Calculated properties

CoY2SrO5 (space group Immm), -2.4% isotropic strain within the (001) plane; DFT (PBEsol); DOS within ~0.2 eV of E_F: 0.164 states/eV per atom; DOS spin polarization near E_F: -45.86 %; energy relative to the unstrained structure: 14.89 meV/atom; average in-plane stress (tensile positive): -8.135 GPa
C40 tantalum disilicide (space group P6222); PW91; DOS within ~0.2 eV of E_F: 0.363 states/eV per atom
DyTh (space group Pm-3m); PBEsol+U (remark: not the ground state; doubtful: the cell isn't fully relaxed); DOS within ~0.2 eV of E_F: 2.610 states/eV per atom; average electron speed at the Fermi level: 2.261 10⁵ m/s; DOS spin polarization near E_F: -39.83 %; maximum local spin moment: 4.342 Bohr magnetons
Si4GeC3 (space group P-43m), +1% uniaxial strain along [111]; LAK (remark: doubtful); DOS within ~0.2 eV of E_F: 0.082 states/eV per atom
SnCuAg2 (space group I-4m2); DFT (PBE); DOS within ~0.2 eV of E_F: 0.262 states/eV per atom
Li4Nb3Ti (space group Im-3m), -2% isotropic strain within the (111) plane; DFT (PBE); DOS within ~0.2 eV of E_F: 0.516 states/eV per atom
Ni (space group Fm-3m); SCAN; DOS within ~0.2 eV of E_F: 1.109 states/eV per atom; average electron speed at the Fermi level: 3.837 10⁵ m/s; DOS spin polarization near E_F: -75.33 %; maximum local spin moment: 0.876 Bohr magnetons [measured: ordered moment = 0.6 μB (fcc, for Ni, 0 K, neutron diffraction)]
Mo3Sb2 (space group R-3m), P = 9 GPa; r2SCAN meta-GGA; DOS within ~0.2 eV of E_F: 0.665 states/eV per atom